DFT results

Pd₂AgAs [Cmcm]
functional: r²SCAN
mean interband ε2 from 800 to 2500 nm: 38

alpha-Ta5Si3 [I4/mcm]
functional: r²SCAN
mean interband ε2 from 800 to 2500 nm: 41

TiTaN [Pnma]
functional: r²SCAN
mean interband ε2 from 800 to 2500 nm: 41

Sc₈SiSe₄S₃ [R3̄m]
functional: r²SCAN
mean interband ε2 from 800 to 2500 nm: 12